First-principles data

r2SCAN run on Y4ZrZn5 [P4/mmm] finished: nearest-neighbour bond length d(Zr–Zn) = 2.91 Å, nearest-neighbour bond length d(Y–Zn) = 3.08 Å
r2SCAN run on Rh2ZnSn4 [R-3m] finished: nearest-neighbour bond length d(Rh–Zn) = 2.56 Å, nearest-neighbour bond length d(Rh–Sn) = 2.70 Å
r2SCAN run on Gd2PdSi3 [P6/mmm] finished: distance between nearest silicon atoms = 2.34 Å, nearest-neighbour bond length d(Pd–Si) = 2.37 Å, nearest-neighbour bond length d(Gd–Si) = 3.12 Å, nearest-neighbour bond length d(Gd–Pd) = 3.13 Å
r2SCAN+rVV10 run on C8H10Br2CdN6O2 [P-1] finished: nearest-neighbour bond length d(N–H) = 1.01 Å, nearest-neighbour bond length d(C–H) = 1.08 Å, nearest-neighbour bond length d(C–O) = 1.24 Å, nearest-neighbour bond length d(C–N) = 1.33 Å, nearest-neighbour bond length d(Cd–N) = 2.26 Å, nearest-neighbour bond length d(H–Br) = 2.42 Å
r2SCAN+U run on Li3FeO4 [P2/c] finished: nearest-neighbour bond length d(Fe–O) = 1.78 Å, nearest-neighbour bond length d(Li–O) = 1.98 Å
r2SCAN+rVV10 run on C2O2N2Br2 [P212121] finished: nearest-neighbour bond length d(O–N) = 1.22 Å, nearest-neighbour bond length d(C–N) = 1.30 Å, nearest-neighbour bond length d(C–Br) = 1.83 Å
r2SCAN run on Zr6CoRh5 [Immm] finished: nearest-neighbour bond length d(Zr–Rh) = 2.78 Å, nearest-neighbour bond length d(Zr–Co) = 2.82 Å
r2SCAN+rVV10 run on KPd2Te3 [R-3m] finished: nearest-neighbour bond length d(Pd–Te) = 2.62 Å, nearest-neighbour bond length d(K–Pd) = 3.32 Å
r2SCAN+U run on Li4MnSbO6 [C2] finished: nearest-neighbour bond length d(Mn–O) = 1.92 Å, nearest-neighbour bond length d(Sb–O) = 1.97 Å, nearest-neighbour bond length d(Li–O) = 2.04 Å
r2SCAN run on YPdPtIn [P-3m1] finished: nearest-neighbour bond length d(Pd–In) = 2.74 Å, nearest-neighbour bond length d(Pt–In) = 2.76 Å, nearest-neighbour bond length d(Y–Pt) = 2.96 Å
r2SCAN run on RhPt4Cu5 [P-1] finished: nearest-neighbour bond length d(Pt–Cu) = 2.61 Å, nearest-neighbour bond length d(Rh–Cu) = 2.65 Å
r2SCAN run on LiMgHf2Rh4 [R-3m] finished: nearest-neighbour bond length d(Hf–Rh) = 2.66 Å, nearest-neighbour bond length d(Li–Rh) = 2.71 Å, nearest-neighbour bond length d(Mg–Rh) = 2.72 Å